DFT results

Na2In3Ge3 (P63cm) was studied in r²SCAN, where its mass density equals 5.19 g cm⁻³, its decomposition energy (negative if stable) equals 47 meV per atom, its crystal binding energy relative to isolated atoms equals 2.75 eV/atom and its electronic DOS g(E<sub>F</sub>) equals 0.29 per eV per atom.
monoclinic Sc<sub>10</sub>C<sub>3</sub>Se<sub>9</sub> (C2/m, #12) (temperature: 300) was studied in Boltzmann equation in PET-MAD, on a structure that the potential relaxed and DFT didn't, where its proportion of lattice thermal conductivity due to interband phonon tunnelling at 300 K (Boltzmann transport, machine-learned interatomic potential) equals 11.07 %, its τ<sub>4ph</sub>⁻¹/τ<sub>tot</sub>⁻¹ for heat-carrying phonons at T = 300 K (machine-learned potential, Boltzmann equation) equals 4.9 %, its thermal-conductivity-weighted median phonon mean free path at 300 K from the BTE with a machine-learning interatomic potential equals 32.1 nm, its lattice contribution to the a-axis thermal conductivity at 300 K (MLFF + BTE) equals 3.54 W/mK, its MLIP-BTE κ<sub>l</sub> ∥ b at 300 K equals 3.10 W/mK and its c-axis lattice thermal conductivity at 300 K from the Boltzmann transport equation with a machine-learned potential equals 3.75 W/mK.
monoclinic Ni<sub>4</sub>GeSi<sub>3</sub> (Pm, #6) (spin-orbit: if heavy) was studied in phonons alone in r2SCAN, at 300 K, where its electron-phonon resistivity ρ<sub>e</sub>-ph at T = 300 K equals 9.77 μΩ·cm and its conduction-electron mean free path at 300 K calculated with r2SCAN plus any correction for spin-orbit interaction equals 13.8 nm.
Within r²SCAN, orthorhombic RhIr<sub>2</sub>Sn<sub>3</sub> (Amm2, #38) is found to have a mass density of 11.83 g cm⁻³, a decomposition energy (negative if stable) of 8 meV per atom, a crystal binding energy relative to isolated atoms of 5.24 eV/atom and an electronic DOS g(E<sub>F</sub>) of 0.20 per eV per atom.
Within HSE, orthorhombic (NO)(BF<sub>4</sub>) (Pnma, #62) is found to have a calculated minimum direct band gap of 5.12 eV.
Within r²SCAN, TlBaAlTa2Si2O12 (P212121) is found to have an E<sub>f</sub> of -3.00 eV/atom.
rhombohedral GaIrSe<sub>3</sub> (R3m, #160) was studied in r2SCAN+rVV10, where its mass density equals 7.56 g cm⁻³, its decomposition energy (negative if stable) equals 35 meV per atom and its crystal binding energy relative to isolated atoms equals 4.25 eV/atom.
Within Boltzmann transport at a constant relaxation time (r2SCAN's bands fitted to HSE06's, with spin-orbit coupling), tetragonal Zn<sub>2</sub>BiSb<sub>3</sub> (P4<sub>1</sub>, #76) (temperature: 900, bands: hse06, doping: 19) is found to have a Seebeck coefficient at 900 K and an electron concentration of 10¹⁹ cm⁻³ in the constant relaxation time approximation of -478 uV/K, a conductivity effective mass m*<sub>c</sub> for 10¹⁹ cm⁻³ n-type doping at 900 K of 0.68 m₀, an n-type complexity factor N<sub>v</sub>*K* at 900 K and n = 10¹⁹ cm⁻³ of 2.9, a doping-optimized n-type power factor at 900 K for a 10 fs scattering time of 42.9 μW/(cm K²), a (S²σ)_max for electron doping along the highest-PF axis (CRTA, τ = 10 fs, T = 900 K) of 57.9 μW/(cm K²) and a best-to-worst-axis S²σ ratio at 900 K, at the electron concentration that maximises the best-axis S²σ of 4.5.
Within r²SCAN, tetragonal TiPt<sub>7</sub>BeSi (I4mm, #107) is found to have a mass density of 16.34 g cm⁻³, a decomposition energy (negative if stable) of 12 meV per atom, a crystal binding energy relative to isolated atoms of 6.07 eV/atom and an electronic DOS g(E<sub>F</sub>) of 0.44 per eV per atom.
rocksalt CoO was studied in r²SCAN, where its mass density equals 6.58 g cm⁻³ and its crystal binding energy relative to isolated atoms equals 4.86 eV/atom. As measured, it has a density of 6.45 g/cm³ (cubic, 298 K) and a cohesive energy of 937 kJ/mol, or 4.86 eV per atom (heats of formation).
cubic PtBiSb (P2<sub>1</sub>3, #198) was studied in r2SCAN+rVV10, where its mass density equals 12.11 g cm⁻³, its decomposition energy (negative if stable) equals 10 meV per atom, its crystal binding energy relative to isolated atoms equals 4.21 eV/atom and its electronic DOS g(E<sub>F</sub>) equals 0.171 per eV per atom.
trigonal CsAg<sub>3</sub>S<sub>2</sub> (P-3m1, #164) was studied in r²SCAN, where its bulk modulus B equals 13 GPa.
Within r²SCAN, SbO2 (Pna21) is found to have a net magnetization of 0.00 μB/atom.
Within r²SCAN, Li4Ti3S8 (R-3m) is found to have a mass density of 2.77 g cm⁻³, a decomposition energy (negative if stable) of 72 meV per atom and a crystal binding energy relative to isolated atoms of 4.40 eV/atom.
The (101) surface of MgHg2 (I4/mmm) was studied in GGA-PBEsol, where its surface energy σ equals 0.69 J m⁻².
tetragonal Cd<sub>2</sub>SnP<sub>2</sub>Se (I-4m2, #119) (temperature: 300) was studied in Boltzmann equation in PET-MAD, on a structure that the potential relaxed and DFT didn't, where its proportion of lattice thermal conductivity due to interband phonon tunnelling at 300 K (Boltzmann transport, machine-learned interatomic potential) equals 0.58 %, its τ<sub>4ph</sub>⁻¹/τ<sub>tot</sub>⁻¹ for heat-carrying phonons at T = 300 K (machine-learned potential, Boltzmann equation) equals 18.3 %, its thermal-conductivity-weighted median phonon mean free path at 300 K from the BTE with a machine-learning interatomic potential equals 172.7 nm, its lattice contribution to the a-axis thermal conductivity at 300 K (MLFF + BTE) equals 10.59 W/mK, its MLIP-BTE κ<sub>l</sub> ∥ b at 300 K equals 10.59 W/mK and its c-axis lattice thermal conductivity at 300 K from the Boltzmann transport equation with a machine-learned potential equals 6.22 W/mK.
tetragonal Pd<sub>8</sub>SiS (P-4, #81) (wavelength: 633, thickness: 10) was studied in GGA-PBEsol, where its mean absorption cross section per unit volume of a small sphere in water at wavelengths from 400 to 700 nm equals 19.3 μm² per μm³, its mean absorption cross section per unit volume of a small sphere in water at wavelengths from 700 to 1350 nm equals 4.6 μm² per μm³ and its imaginary part of the interband dielectric function averaged over 800–2500 nm equals 48.3.
Within r²SCAN, cubic TiFeIrAl (F-43m, #216) is found to have a net magnetization of 0.00 μB/atom.
orthorhombic Cs<sub>4</sub>KNiO<sub>4</sub> (Pbca, #61) was studied in r2SCAN+U, where its E<sub>f</sub> equals -1.24 eV/atom.
hexagonal TaBeSi (P6<sub>3</sub>/mmc, #194) was studied in r²SCAN, where its v<sub>F</sub> (rms) equals 7.39 10⁵ m/s, its a-axis plasma energy ħω_p equals 5.42 eV, its plasma energy along the b direction equals 5.42 eV and its unscreened plasma frequency along c equals 6.25 eV.
tetragonal Fe<sub>2</sub>GeS<sub>4</sub> (P-42m, #111) was studied in HSE, where its calculated minimum direct band gap equals 2.06 eV. As measured, Fe2GeS4 (Pnma) has a band gap of 1.36 eV (direct).
Within HSE06+D3, orthorhombic Cu<sub>3</sub>SbTe<sub>2</sub>Br<sub>2</sub> (Pmma, #51) is found to have a calculated E<sub>gap</sub> of 0.00 eV.
Within r2SCAN+U, tetragonal Na<sub>2</sub>BaCoO<sub>4</sub> (I-42m, #121) is found to have a bulk modulus B of 72 GPa.
Within HSEsol, KCu2ScB2S6 (P-3) is found to have a calculated E<sub>gap</sub> of 2.63 eV.
the orthorhombic KTlTe(111) surface (Pnma, #62) was studied in r2SCAN+rVV10 (remark: perhaps lowered by a distortion), where its surface energy σ equals 0.32 J m⁻².
Within r²SCAN, orthorhombic TaNbO<sub>4</sub> (Cmmm, #65) is found to have a modulus of rigidity (G) of 107 GPa and a modulus of elasticity of 283 GPa.
Within r²SCAN, NaMnN2 (I-42d) (no spin) is found to have an E<sub>f</sub> of -0.25 eV/atom.
monoclinic Hf<sub>3</sub>SiO<sub>8</sub> (C2, #5) was studied in r²SCAN, where its mass density equals 9.05 g cm⁻³ and its crystal binding energy relative to isolated atoms equals 7.44 eV/atom.
Within r2SCAN+rVV10, TmSbTe (P4/nmm) (remark: 4f moments left out) is found to have a net magnetization of 0.00 μB/atom.
tetragonal Ti<sub>2</sub>NbGaH (P4/mmm, #123) (spin-orbit: if heavy) was studied in isotropic Eliashberg theory in r2SCAN, where its T<sub>c</sub> (iso. Eliashberg, r2SCAN, incl. any SOC correction) equals 12.7 K.
monoclinic BiInSe<sub>2</sub> (C2, #5) was studied in r2SCAN+rVV10, where its net magnetization equals 0.00 μB/atom.
Within r2SCAN, Reuss's bound at 300 K, rhombohedral ScAl(BO<sub>3</sub>)<sub>2</sub> (R-3, #148) is found to have a r2SCAN-calculated K<sub>Reuss</sub> at 300 K of 186.4 GPa.